{"compound": "In2GaAl3N6", "space_group": "P31m, no. 157", "method": "evGW0@PBEsol", "calculated Eg (direct) [eV]": 2.705}
{"compound": "Mg2Hg2S3Se", "space_group": "R3m, no. 160", "system": "(11-20) plane strained biaxially by -3%, remaining dimensions unchanged", "method": "HSE06", "calculated Eg (direct) [eV]": 1.195, "strain energy [meV atom⁻¹]": 18.68, "half-trace of the in-plane stress tensor (compression negative) [GPa]": -4.181}
{"compound": "Y2Se3", "space_group": "C2/m", "method": "WC", "calculated Eg (direct) [eV]": 1.620}
{"compound": "Sc8Se7S5", "space_group": "C2", "method": "HSE06", "calculated Eg (direct) [eV]": 1.647}